The neutral point defect v_Cu in cuprite Cu2O (in the copper-rich limit, using a cell of 24 atoms) was studied in DFT (PBE), where its E_form equals 0.43 eV.
A neutral Se-on-Ga antisite (site 1 of 2) in γ-GaSe (R3m) (under +2% of biaxial strain in the (0001) plane, 28-atom cell, Se-rich) was studied in r2SCAN+rVV10 (remark: doubtful: it includes the strain energy of another functional's geometry), where its E_form equals 1.34 eV.
The neutral point defect Si_i in α-N4Si3 (in the nitrogen-rich limit, using a cell of 28 atoms) was studied in DFT (PBE), where its E_form equals 8.34 eV.
Within DFT (PBEsol), the neutral point defect v_Si (site 1 of 7) in ordered Sn0.0625Si0.4375Ge0.5 (P1) (32-atom cell, chemical potentials of the pure elements) (remark: doubtful: it includes the strain energy of another functional's geometry) is found to have an E_form of 2.03 eV.
Within MACE-MPA-0 (machine-learned potential), a neutral Si vacancy in SrCaSi (Pnma) (24-atom cell, from the pure elements) is found to have an E_form of 2.22 eV.
A neutral Cu interstitial in HfZr2TiO8 (I-4) (24-atom cell, from the pure elements) was studied in MACE-MPA-0 (machine-learned potential), where its E_form equals 3.77 eV.
Within DFT (PBEsol), the neutral point defect Ti_Al (site 5 of 5) in Al4CuTi (Cmmm) (24-atom cell, chemical potentials of the pure elements) is found to have an E_form of 0.64 eV.
The neutral point defect O_i in Ir (27-atom cell, chemical potentials of the pure elements) was studied in DFT (PBE) (remark: doubtful: it includes the strain energy of another functional's geometry), where its E_form equals 5.62 eV.